Calculated properties

1. amorphous Ga2O3, O atom (bonded to 4 Ga; to 3 Ga without the defect; 2.29 Å from the defect) at interstitial H (charge -1; as H on metal; nearest metals Ga at 1.6 Å, Ga at 1.8 Å, Ga at 2.8 Å, Ga at 2.8 Å and Ga at 3.0 Å): HSE06 on r2SCAN geometries (remark: such values missed their lab check; a learned potential made the glass; usually not the lowest form at this charge; includes a lasting rearrangement of the glass) ¹⁷O quadrupole coupling constant (C_Q) 2.66 MHz
2. amorphous In-Ga oxide (In:Ga = 1:2), O atom (bonded to 3 Ga at 1.86 to 2.03 Å), defect-free, quenched sample 5: r²SCAN (remark: such values missed their lab check; a learned potential made the glass) ¹⁷O quadrupole coupling constant (C_Q) 5.75 MHz, η_Q 0.47
3. amorphous In-Zn oxide (In:Zn = 5:1), O atom (bonded to 3 In and 1 Zn; 3.29 Å from the defect) at interstitial H (charge -1; as a hydroxyl; nearest metals In at 2.6 Å, In at 2.8 Å, In at 2.8 Å, In at 2.8 Å and In at 2.8 Å): r²SCAN (remark: such values missed their lab check; a learned potential made the glass; it may ionize in a larger cell; metals trap two of the electrons, and in HSE06 such forms are almost never as stable as charge +1; includes a lasting rearrangement of the glass) ¹⁷O quadrupole coupling constant (C_Q) 2.68 MHz, η_Q 0.55
4. a-InGaZnO (In:Ga:Zn = 1:2:1), O atom (bonded to 1 In, 2 Ga and 1 Zn; 3.51 Å from the defect) at an O vacancy (charge 0; the missing O was bonded to 1 In and 2 Zn; nearest metals Zn at 1.6 Å, In at 1.6 Å, Zn at 1.9 Å, Ga at 3.4 Å and Ga at 3.6 Å): r²SCAN (remark: such values missed their lab check; a learned potential made the glass) ¹⁷O quadrupole coupling constant (C_Q) -3.08 MHz, η_Q 0.41
5. amorphous In-Ga-Zn oxide (In:Ga:Zn = 3:2:1), O atom (bonded to 2 In and 1 Ga at 1.82 to 2.10 Å), defect-free, quenched sample 7: HSE06 on r2SCAN geometries (remark: such values missed their lab check; a learned potential made the glass) ¹⁷O quadrupole coupling constant (C_Q) 5.33 MHz
6. amorphous In-Ga-Zn oxide (In:Ga:Zn = 2:3:1), O atom (bonded to 2 In and 1 Ga; to 2 In, 1 Ga and 1 Zn without the defect; 3.23 Å from the defect) at an O vacancy with one H 3.4 Å away (charge -1; as H on metal; the missing O was bonded to 2 In, 1 Ga and 1 Zn; the metals nearest to the vacant site are In at 1.5 Å, In at 1.8 Å, In at 2.6 Å, In at 2.8 Å and Ga at 3.4 Å): LAK on r2SCAN geometries (remark: such values missed their lab check; a learned potential made the glass; metals trap two of the electrons, and in HSE06 such forms are almost never as stable as charge +1) ¹⁷O quadrupole coupling constant (C_Q) 3.94 MHz
7. amorphous In-Zn oxide (In:Zn = 1:3), O atom (bonded to 2 In and 2 Zn; 3.76 Å from the defect) at interstitial H (charge +1; as a hydroxyl; nearest metals Zn at 2.4 Å, Zn at 2.5 Å, In at 2.6 Å, In at 2.7 Å and In at 2.7 Å): LAK on r2SCAN geometries (remark: such values missed their lab check; a learned potential made the glass) ¹⁷O quadrupole coupling constant (C_Q) 2.41 MHz
8. a-InGaZnO (In:Ga:Zn = 1:3:6), O atom (bonded to 1 Ga and 2 Zn; 3.39 Å from the defect) at interstitial H (charge -1; as a hydroxyl; nearest metals Zn at 2.4 Å, Ga at 2.4 Å, Ga at 2.6 Å, Ga at 2.8 Å and Zn at 3.1 Å): HSE06 on r2SCAN geometries (remark: such values missed their lab check; a learned potential made the glass; metals trap two of the electrons, and in HSE06 such forms are almost never as stable as charge +1) ¹⁷O quadrupole coupling constant (C_Q) 4.02 MHz